Calculated properties

[r²SCAN] BiAs3O6 (P4_332, cubic): density = 5.13 g/cm³, energy above competing phases = 22 meV/atom, cohesive energy = 4.08 eV/atom
[r²SCAN] W2NiOsB2 (Pmn2_1, orthorhombic): volume = 11.1 Å³ per atom
[r²SCAN] V2RuPd (P4/nmm): volume = 13.9 Å³ per atom
[HSEsol] In16SnSe7S16 (Cmm2): theoretical band gap with spin-orbit coupling = 1.84 eV, density = 4.19 g/cm³, energy above competing phases = 81 meV/atom
[GGA-PBEsol] TmLu3Al8 (R3m): shear modulus = 68 GPa, Young's modulus = 162 GPa
[r²SCAN] chalcopyrite CuInSe2: formation energy = -0.56 eV per atom [experimental value: formation enthalpy = -200 kJ/mol]
[r²SCAN] Os3Ir (Pmmn): bulk modulus = 420 GPa
[r2SCAN+rVV10] Ga2GeTe2 (P-3m1, trigonal): formation energy = -0.33 eV per atom